The Au_Si-F_i complex in diamond cubic Si (Fd-3m) (total magnetization (μB): 2 for q = 0, 1 for q = -1) was studied in HISS (remark: it has rearranged away from the named sites; the spin is unsure; such values missed their lab check), where its E(q = 0, Req of q = -1) − E(q = 0, Req of q = 0) equals 0.26 eV and its E(q = -1, Req of q = 0) − E(q = -1, Req of q = -1) equals 0.20 eV.
Rh on Al's site in α-Al2O3 (R-3c) (net spin 1 μB at charge +1 and 0 μB at charge 0) was studied in r²SCAN (remark: such values missed their lab check), where its E(q = +1, Req of q = 0) − E(q = +1, Req of q = +1) equals 0.86 eV, its dimensionless Huang–Rhys coupling constant S for the defect relaxing in charge state +1 from its charge 0 geometry equals 9.5, its effective phonon energy ħΩ in charge state +1, along the +1/0 configuration coordinate equals 79 meV, its E(q = 0, Req of q = +1) − E(q = 0, Req of q = 0) equals 0.90 eV, its dimensionless Huang–Rhys coupling constant S for the defect relaxing in charge state 0 from its charge +1 geometry equals 9.8 and its effective phonon energy ħΩ in charge state 0, along the +1/0 configuration coordinate equals 82 meV.
The Mg_Si-Vac_C complex in 4H-SiC (P63mc) (hk configuration, Si(h) and C(k) sites, total magnetic moment 1 μ_B for q = +1 and 0 μ_B for q = 0) was studied in HSE (remark: such values missed their lab check), where its E(q = +1, Req of q = 0) − E(q = +1, Req of q = +1) equals 0.34 eV, its dimensionless Huang–Rhys coupling constant S for the defect relaxing in charge state +1 from its charge 0 geometry equals 5.4, its effective phonon energy ħΩ in charge state +1, along the +1/0 configuration coordinate equals 53 meV, its E(q = 0, Req of q = +1) − E(q = 0, Req of q = 0) equals 0.41 eV, its dimensionless Huang–Rhys coupling constant S for the defect relaxing in charge state 0 from its charge +1 geometry equals 6.1 and its effective phonon energy ħΩ in charge state 0, along the +1/0 configuration coordinate equals 60 meV.
Te on O's site in α-quartz SiO2 (P3221) (net spin 2 μB at charge +2 and 1 μB at charge +1, in a metastable form at charge +1) was studied in HISS (remark: such values missed their lab check), where its E(q = +2, Req of q = +1) − E(q = +2, Req of q = +2) equals 1.06 eV, its dimensionless Huang–Rhys coupling constant S for the defect relaxing in charge state +2 from its charge +1 geometry equals 33, its effective phonon energy ħΩ in charge state +2, along the +2/+1 configuration coordinate equals 24 meV, its E(q = +1, Req of q = +2) − E(q = +1, Req of q = +1) equals 1.07 eV, its dimensionless Huang–Rhys coupling constant S for the defect relaxing in charge state +1 from its charge +2 geometry equals 34 and its effective phonon energy ħΩ in charge state +1, along the +2/+1 configuration coordinate equals 23 meV.
Within HISS, the F_O-Vac_O complex in monoclinic HfO2 (3-fold Hf-coordinated O site (mean distance 2.08 Å) and 3-fold Hf-coordinated O site (mean distance 2.08 Å), total magnetic moment 1 μB for q = +2 and 0 μB for q = +1, metastable configuration for q = +1) (remark: the pair isn't bound at some charges; such values missed their lab check) is found to have an E(q = +2, Req of q = +1) − E(q = +2, Req of q = +2) of 1.17 eV, a dimensionless Huang–Rhys coupling constant S for the defect relaxing in charge state +2 from its charge +1 geometry of 38, an effective phonon energy ħΩ in charge state +2, along the +2/+1 configuration coordinate of 25 meV, an E(q = +1, Req of q = +2) − E(q = +1, Req of q = +1) of 1.09 eV, a dimensionless Huang–Rhys coupling constant S for the defect relaxing in charge state +1 from its charge +2 geometry of 37 and an effective phonon energy ħΩ in charge state +1, along the +2/+1 configuration coordinate of 24 meV.
Within HSE, S on O's site in InGaZnO4 (P2/m) (with its cations ordered, on the O site with 3 In + 1 Zn neighbours at a mean 2.12 Å, net spin 0 μB at charge +4 and 1 μB at charge +3) (remark: it has rearranged away from the named sites; one charge is never the lowest (negative U); an unsure charge correction; such values missed their lab check) is found to have an E(q = +4, Req of q = +3) − E(q = +4, Req of q = +4) of 2.78 eV, a dimensionless Huang–Rhys coupling constant S for the defect relaxing in charge state +4 from its charge +3 geometry of 65, an effective phonon energy ħΩ in charge state +4, along the +4/+3 configuration coordinate of 41 meV and an effective phonon energy ħΩ in charge state +3, along the +4/+3 configuration coordinate of 20 meV.
Ir_Si in beta-Si3N4 (total magnetization (μB): 1 for q = -4, 0 for q = -5) was studied in r²SCAN (remark: an unsure charge correction; such values missed their lab check), where its E(q = -4, Req of q = -5) − E(q = -4, Req of q = -4) equals 0.74 eV, its dimensionless Huang–Rhys coupling constant S for the defect relaxing in charge state -4 from its charge -5 geometry equals 18, its effective phonon energy ħΩ in charge state -4, along the -4/-5 configuration coordinate equals 33 meV, its E(q = -5, Req of q = -4) − E(q = -5, Req of q = -5) equals 0.75 eV, its dimensionless Huang–Rhys coupling constant S for the defect relaxing in charge state -5 from its charge -4 geometry equals 18 and its effective phonon energy ħΩ in charge state -5, along the -4/-5 configuration coordinate equals 32 meV.
Within HISS, the Sc_Ga-Vac_N complex in wurtzite GaN (P63mc) (spin magnetic moments of 0 and 1 μB in charge states +3 and +2, respectively, metastable in charge state +2) (remark: the pair isn't bound at some charges; such values missed their lab check) is found to have an E(q = +3, Req of q = +2) − E(q = +3, Req of q = +3) of 1.14 eV and an E(q = +2, Req of q = +3) − E(q = +2, Req of q = +2) of 1.07 eV.
Within DD-r²SCAN, F_i in monoclinic ZrO2 (P21/c) (spin magnetic moments of 2 and 1 μB in charge states +1 and 0, respectively, metastable in charge state +1) (remark: the same atoms are lower as another defect; such values missed their lab check) is found to have an E(q = +1, Req of q = 0) − E(q = +1, Req of q = +1) of 0.71 eV, a dimensionless Huang–Rhys coupling constant S for the defect relaxing in charge state +1 from its charge 0 geometry of 16, an effective phonon energy ħΩ in charge state +1, along the +1/0 configuration coordinate of 34 meV, an E(q = 0, Req of q = +1) − E(q = 0, Req of q = 0) of 1.30 eV, a dimensionless Huang–Rhys coupling constant S for the defect relaxing in charge state 0 from its charge +1 geometry of 30 and an effective phonon energy ħΩ in charge state 0, along the +1/0 configuration coordinate of 38 meV.
Ti on Ge's site in diamond-cubic Ge (Fd-3m) (net spin 1 μB at charge -1 and 2 μB at charge -2, in a metastable form at charge -1) was studied in r²SCAN (remark: it has rearranged away from the named sites; a lower state was found; one charge would lose its carrier to a band; this level is far from its measurements; such values missed their lab check), where its E(q = -1, Req of q = -2) − E(q = -1, Req of q = -1) equals 0.05 eV, its dimensionless Huang–Rhys coupling constant S for the defect relaxing in charge state -1 from its charge -2 geometry equals 4.7, its effective phonon energy ħΩ in charge state -1, along the -1/-2 configuration coordinate equals 12 meV, its E(q = -2, Req of q = -1) − E(q = -2, Req of q = -2) equals 0.04 eV, its dimensionless Huang–Rhys coupling constant S for the defect relaxing in charge state -2 from its charge -1 geometry equals 4.2 and its effective phonon energy ħΩ in charge state -2, along the -1/-2 configuration coordinate equals 11 meV.
Within DD-r²SCAN, Ni_In in bixbyite In2O3 (at the In site with 6 O neighbors (average distance 2.18 Å), spin moment 0 μB in the +1 charge state and 1 μB in the 0 charge state) (remark: a lower electronic state was found; such values missed their lab check) is found to have an E(q = +1, Req of q = 0) − E(q = +1, Req of q = +1) of 1.17 eV, a dimensionless Huang–Rhys coupling constant S for the defect relaxing in charge state +1 from its charge 0 geometry of 25, an effective phonon energy ħΩ in charge state +1, along the +1/0 configuration coordinate of 43 meV, an E(q = 0, Req of q = +1) − E(q = 0, Req of q = 0) of 1.17 eV, a dimensionless Huang–Rhys coupling constant S for the defect relaxing in charge state 0 from its charge +1 geometry of 30 and an effective phonon energy ħΩ in charge state 0, along the +1/0 configuration coordinate of 35 meV.